Simulation summary

Compound  Space group  Case  Functional  Remark  Result
rutile germanium oxide  P42/mnm, #136  nitrogen-hydrogen pair (N_O–H_i)  DFT-HSE06  N_O–H_i(+6) can rearrange into a lower defect; N_O–H_i(+6) may not be converged; the host may rearrange around N_O–H_i(+6); N_O(+5) can rearrange into a lower defect; N_O(+5) may not be converged; the host may rearrange around N_O(+5)  binding energy E_b (positive = bound) for Fermi level at the valence band maximum -1.11 eV
monoclinic HfO2  P21/c  Al on Hf's site next to F on O's site  DFT-HSE06  -  total magnetisation (charge state +1) 1 Bohr magnetons; total magnetisation (charge state 0) 0 Bohr magnetons